First-principles data

tetragonal ordered CdSe₀.₅Te₀.₅ (P4/nmm), started as P4/nmm by r2SCAN+rVV10 → ΔHf -0.50 eV atom⁻¹
NbW3S4Se4 (Pm), -1.5% uniaxial strain along [010] by PBE+D3(BJ) → mean atomic volume 18.7 A^3/atom
monoclinic PdPt₃Si₄ (Pm) by DFT-PBE → mean atomic volume 15.3 A^3/atom
SnO2 (P63mc), +3% biaxial strain in the (0001) plane by GW (G0W0 from PBE) → theoretical lowest direct bandgap 1.742 eV [observed: SnO2 (P42/mnm): band gap 3.6 eV (n-type)]
In6N5P (P3m1), -1.6% biaxial strain in the (0001) plane by DFT-r2SCAN → a-axis lattice constant 3.575 Å, unit cell dimension c 18.12 Å, crystal density 6.540 g/cm3, ⟨dNN⟩ 2.187 Å, smallest first-neighbour distance of phosphorus 2.434 Å, longest P–X distance (X = first-shell neighbor) 2.563 Å
W2TiRuO8 (P2/m) by DFT-PBE → ⟨dNN⟩ (W site, 6-fold coordination) 2.005 Å
tetragonal Ga₂S₂Te (I4₁md), +0.8% biaxial strain in the (001) plane by DFT-PBEsol → a-axis lattice constant 7.113 Å, unit cell dimension c 10.05 Å, crystal density 4.328 g/cm3, ⟨dNN⟩ 2.346 Å, smallest first-neighbour distance of sulfur 2.291 Å, longest S–X distance (X = first-shell neighbor) 2.345 Å
CdHgSSe (R3m) by MACE-MPA-0+D3(BJ) (machine-learned potential) → elastic stiffness coefficient c44 8.92 GPa